Calculated properties

With DFT (r2SCAN), we obtain for monoclinic FeCuZn3 (P2_1/m, #11) a resistivity times mean free path along worst axis of 29.1 ×10⁻¹⁶ Ω m².
With DFT (r2SCAN), we obtain for Li3Mg2PdO6 (C2/m) a resistivity times mean free path along worst axis of 52.0 ×10⁻¹⁶ Ω m² and a spin polarisation of current of -100 %.
With DFT (r2SCAN), we obtain for monoclinic Th2Re2Si2C (C2/m, #12) a resistivity times mean free path along worst axis of 73.2 ×10⁻¹⁶ Ω m².
Calculations on orthorhombic Hf3Rh4Si4 (Immm, #71) with DFT (r2SCAN) yield a resistivity times mean free path along worst axis of 29.7 ×10⁻¹⁶ Ω m².
With DFT (r2SCAN), we obtain for monoclinic Ba2PtGe (P2_1/m, #11) a resistivity times mean free path along worst axis of 305 ×10⁻¹⁶ Ω m².
Calculations on monoclinic Ba4Mg3Ag2 (C2/m, #12) with DFT (r2SCAN) yield a resistivity times mean free path along worst axis of 49.1 ×10⁻¹⁶ Ω m² and a spin polarisation of current of 2 %.
Calculations on orthorhombic Hf3Pd4P3 (Pnma, #62) with DFT (r2SCAN) yield a resistivity times mean free path along worst axis of 44.8 ×10⁻¹⁶ Ω m².
With DFT (r2SCAN), we obtain for La2Rh2Ir3B4 (Fmmm) a resistivity times mean free path along worst axis of 55.2 ×10⁻¹⁶ Ω m².
With DFT (r2SCAN), we obtain for hexagonal Sc3IrGa3Sn2 (P-62m, #189) a resistivity times mean free path along worst axis of 33.4 ×10⁻¹⁶ Ω m².
Calculations on hexagonal NbRuB (P-62m, #189) with DFT (r2SCAN) yield a resistivity times mean free path along worst axis of 33.2 ×10⁻¹⁶ Ω m² and a spin polarisation of current of 18 %.
With DFT (r2SCAN), we obtain for monoclinic Ca2IrGa6 (C2/m, #12) a resistivity times mean free path along worst axis of 27.9 ×10⁻¹⁶ Ω m².
Calculations on orthorhombic Sr3Cu11 (Immm, #71) with DFT (r2SCAN) yield a resistivity times mean free path along worst axis of 27.9 ×10⁻¹⁶ Ω m².
With DFT (r2SCAN), we obtain for Ni7GaB2 (I4/mmm) a resistivity times mean free path along worst axis of 19.4 ×10⁻¹⁶ Ω m² and a spin polarisation of current of -5 %.
Calculations on monoclinic Mg13Ir (C2/m, #12) with DFT (r2SCAN) yield a resistivity times mean free path along worst axis of 21.4 ×10⁻¹⁶ Ω m².
Calculations on tetragonal FeCoPt6 (P4/mmm, #123) with DFT (r2SCAN) yield a resistivity times mean free path along worst axis of 10.5 ×10⁻¹⁶ Ω m².
With DFT (r2SCAN), we obtain for CaAu2Al4 (Pnma) a resistivity times mean free path along worst axis of 62.2 ×10⁻¹⁶ Ω m².
With DFT (r2SCAN), we obtain for tetragonal SrCaLa2Co (P4/mmm, #123) a resistivity times mean free path along worst axis of 33.1 ×10⁻¹⁶ Ω m².
With DFT (r2SCAN), we obtain for tetragonal CuGaAl (P4/nmm, #129) a resistivity times mean free path along worst axis of 11.2 ×10⁻¹⁶ Ω m².
With DFT (r2SCAN), we obtain for monoclinic Ba2CeYO6 (P2_1/c, #14) a resistivity times mean free path along worst axis of 33.3 ×10⁻¹⁶ Ω m² and a spin polarisation of current of -100 %.
Calculations on monoclinic Sc6P2Se3S (C2/m, #12) with DFT (r2SCAN) yield a resistivity times mean free path along worst axis of 29.5 ×10⁻¹⁶ Ω m².
With DFT (r2SCAN), we obtain for orthorhombic Zr2Ni3In5 (Cmc2_1, #36) a resistivity times mean free path along worst axis of 128 ×10⁻¹⁶ Ω m².
Calculations on ScZr3Sb2 (I4mm) with DFT (r2SCAN) yield a resistivity times mean free path along worst axis of 25.3 ×10⁻¹⁶ Ω m².
With DFT (r2SCAN), we obtain for La2FeCo3 (Cm) a resistivity times mean free path along worst axis of 57.1 ×10⁻¹⁶ Ω m².
With DFT (r2SCAN), we obtain for tetragonal La5YMg4 (P4/mmm, #123) a resistivity times mean free path along worst axis of 85.2 ×10⁻¹⁶ Ω m² and a spin polarisation of current of 11 %.